Simulation summary

* TaVTi4Ga2 (space group I4/mmm), +2% biaxial strain in the (001) plane: DFT (r2SCAN) strain along the (001) plane normal -2.694 %
* orthorhombic Ga₃Al₃P₄Sb₂ (space group No. 25): DFT (r2SCAN) unit cell dimension a 4.020 Å, b lattice parameter 12.07 Å, c 5.684 Å, density ρ 3.958 g cm⁻³, mean nearest-neighbor separation 2.412 Å
* orthorhombic NbMo₅PtCu (space group No. 25): hybrid DFT (HSE06) (remark: doubtful: it includes the strain energy of another functional's geometry) formation energy 0.04 eV per atom
* trigonal SrInAs (space group No. 156): PET-OMat-S (machine-learned potential) formation energy -0.69 eV per atom
* trigonal Ge₃S₃Se₂Te (space group No. 156): hybrid DFT (HSE06) D(E) averaged from about 0.2 eV below to about 0.2 eV above E_F 0.253 states/eV per atom
* trigonal AcScTeO₆ (space group No. 149), -1% uniaxial deformation along [0001]: DFT-PBEsol lowest zone-centre optic mode frequency (negative when imaginary) 85.84 cm^-1
* tetragonal SrPtAl₂Si (space group No. 107): DFT (r2SCAN) ρ(300 K) 16.7 μΩ·cm
* trigonal In₂AlP₂Sb (space group No. 156), constrained to the In₂AlP₂As lattice: B1WC calculated bandgap energy 1.38 eV
* trigonal Sn₂Sc₂Te₅ (space group No. 164): DFT (LDA) average volume per atom 29.5 A^3/atom
* BeZn2Te3 (space group P3m1), at 2 GPa: hybrid DFT (HSE06) calculated lowest direct band-gap energy E_dir 2.849 eV
* triclinic AsSBr (space group No. 2), under 4 GPa pressure: DFT (LDA) (remark: without LO-TO splitting) top zone-centre optical mode 350 cm^-1
* tetragonal Mg₄ZnGa (space group No. 97): hybrid DFT (HSE06) (remark: without LO-TO splitting) top zone-centre optical mode 239 cm^-1
* tetragonal Pd₄Te (space group No. 114): DFT-PBEsol formation energy -0.18 eV per atom
* trigonal HfTiGe₂C₄ (space group No. 156): r²SCAN+D3(BJ) calculated lowest direct band-gap energy E_dir 1.540 eV
* zinc-blende SiGe (space group F-43m), -1.2% biaxial strain in the (110) plane: PET-MAD-S 1.6 (machine-learned potential) average volume per atom 21.0 A^3/atom
* K3RbSeTe (space group R3m): WC (remark: doubtful: it includes the strain energy of another functional's geometry) mixing energy relative to Rb₄SeTe and K₄SeTe in the R3̄m structure 0.207 meV/atom